| Compound | Space group | Case | Method | Result | experiment |
|---|---|---|---|---|---|
| trigonal yttrium oxyselenide | P-3m1 | biaxially strained by +2.4% in the (0001) plane | HSE06 | theoretical smallest direct gap 3.539 eV | - |
| tetragonal Ti2HfSb (titanium hafnium antimonide) | P4/mmm | - | PBEsol | density of states within about 0.2 eV of the Fermi level 1.165 states/eV per atom; mean Fermi velocity 2.379 10⁵ m/s; shear modulus (Hill average) 51.58 GPa; Young's modulus (Hill average) 135.4 GPa; elastic constant C11 154.9 GPa; elastic constant C12 127.9 GPa | - |
| tetragonal intermetallic CdZrZn | P4/nmm | - | SOGGA11 | density of states within about 0.4 eV of the Fermi level 0.559 states/eV per atom | - |
| monoclinic zirconium(IV) nitride | C2/m | - | r²SCAN | density 5.754 g/cm³; mean distance to the nearest neighbour 2.172 Å; lattice constant a 10.70 Å; lattice constant b 3.243 Å; lattice constant c 5.702 Å; β of the conventional cell 105.9 ° | Zr3N4 (phase not stated): density 5.9 g/cm³ |